Simulation summary

[r2SCAN] Sn substituted at Cu sites of the θ-CuAl2(001)/TiN(001) coincidence interface, Al-terminated on the θ-CuAl2 side, lowest-energy site, one solute atom per 0.72 nm², 1:4 surface unit cell match, twist angle 0°, TiN strain 0.3% and 0.3% (remark: an idealized interface, with no sites tried inside the TiN): shortest Sn-Al distance from the solute = 2.56 Å, shortest Sn-Cu distance from the solute = 2.83 Å, shortest Sn-Ti distance from the solute = 2.85 Å, shortest Sn-N distance from the solute = 3.15 Å, Voronoi volume of the Sn solute = 18.1 Å³